formula & space group & theory & remark & result \\
\hline
Ca$_2$LaVN$_4$ & #31 & r2SCAN meta-GGA & signs depend on the cell's orientation & electronic contribution to the Pockels coefficient r$_{33}$ -1.68 pm/V; electronic contribution to the Pockels coefficient r$_{23}$ 0.81 pm/V; electronic contribution to the Pockels coefficient r$_{13}$ 0.94 pm/V; electronic contribution to the Pockels coefficient r$_{51}$ 1.01 pm/V; electronic contribution to the Pockels coefficient r$_{42}$ 0.76 pm/V \\
Mg3In2S6 & R3 & r2SCAN and r2SCAN+rVV10 & signs depend on the cell's orientation & electronic contribution to the Pockels coefficient r$_{13}$ 0.54 pm/V; electronic contribution to the Pockels coefficient r$_{11}$ -1.30 pm/V; electronic contribution to the Pockels coefficient r$_{33}$ -1.10 pm/V; electronic contribution to the Pockels coefficient r$_{51}$ 0.54 pm/V; electronic contribution to the Pockels coefficient r$_{22}$ -0.03 pm/V; electronic contribution to the Pockels coefficient r$_{41}$ 0.00 pm/V \\
LaTiTaO$_6$ & #5 & r2SCAN meta-GGA & signs depend on the cell's orientation & electronic contribution to the Pockels coefficient r$_{43}$ -0.32 pm/V; electronic contribution to the Pockels coefficient r$_{12}$ -0.10 pm/V; electronic contribution to the Pockels coefficient r$_{32}$ -0.32 pm/V; electronic contribution to the Pockels coefficient r$_{52}$ 0.12 pm/V; electronic contribution to the Pockels coefficient r$_{41}$ 0.13 pm/V; electronic contribution to the Pockels coefficient r$_{22}$ 0.21 pm/V \\
Sr$_9$As$_4$S$_{15}$ & #160 & r2SCAN and r2SCAN+rVV10 & signs depend on the cell's orientation & electronic contribution to the Pockels coefficient r$_{33}$ 4.58 pm/V; electronic contribution to the Pockels coefficient r$_{51}$ 0.58 pm/V; electronic contribution to the Pockels coefficient r$_{13}$ 0.57 pm/V; electronic contribution to the Pockels coefficient r$_{22}$ -0.12 pm/V \\
α-LiAlSiO$_4$ & #146 & r2SCAN meta-GGA & signs depend on the cell's orientation & electronic contribution to the Pockels coefficient r$_{33}$ 0.01 pm/V; electronic contribution to the Pockels coefficient r$_{22}$ -0.01 pm/V; electronic contribution to the Pockels coefficient r$_{51}$ 0.00 pm/V; electronic contribution to the Pockels coefficient r$_{11}$ 0.00 pm/V; electronic contribution to the Pockels coefficient r$_{13}$ 0.00 pm/V; electronic contribution to the Pockels coefficient r$_{41}$ 0.00 pm/V \\
β-lithium orthovanadate & - & r2SCAN meta-GGA & signs depend on the cell's orientation & electronic contribution to the Pockels coefficient r$_{13}$ -0.68 pm/V; electronic contribution to the Pockels coefficient r$_{51}$ -0.67 pm/V; electronic contribution to the Pockels coefficient r$_{42}$ -0.63 pm/V; electronic contribution to the Pockels coefficient r$_{33}$ 0.88 pm/V; electronic contribution to the Pockels coefficient r$_{23}$ -0.66 pm/V \\
ZrAsO4 & Cm & r2SCAN meta-GGA & signs depend on the cell's orientation & electronic contribution to the Pockels coefficient r$_{33}$ -2.38 pm/V; electronic contribution to the Pockels coefficient r$_{11}$ 0.69 pm/V; electronic contribution to the Pockels coefficient r$_{31}$ -0.65 pm/V; electronic contribution to the Pockels coefficient r$_{53}$ -0.58 pm/V; electronic contribution to the Pockels coefficient r$_{13}$ -0.28 pm/V; electronic contribution to the Pockels coefficient r$_{62}$ -0.12 pm/V \\
BaPt$_2$S$_3$ & #92 & r2SCAN meta-GGA & signs depend on the cell's orientation & electronic contribution to the Pockels coefficient r$_{41}$ 0.00 pm/V \\